Computed values

Calculations on Ni5B2 (space group Cmmm) with rVV10 yield a volume of 9.5 Å³ per atom. With r2SCAN, we obtain for Pb5S2SeTe2 (space group R-3m) a volume of 30.3 Å³ per atom. With PBEsol, we obtain for CoAlGe (space group Imma) a volume of 14.4 Å³ per atom. Calculations on NaPbRhH6 (space group F-43m) with PBEsol yield a volume of 10.9 Å³ per atom.